a-SiCN:H with 39 at.% H (modeled as Si₃₆N₂₂C₂₈H₅₄), reaction Si-H + HBr → Si-Br + H2 of one molecule with one Si-H bond, at one 1.5 Å bond picked for a low transition state, with the attacked Si bonded to 1 H, 1 N and 2 C, and the leaving H to 1 Si, with the molecule beside it, before it reacts by r2SCAN+rVV10 (remark: the glass is a bond-switching model) => distance from the attacked Si to the leaving H 1.53 Å, distance from the attacked Si to the molecule's Br 3.79 Å, distance from the molecule's Br to the transferred H 1.48 Å, distance from the leaving H to the transferred H 1.36 Å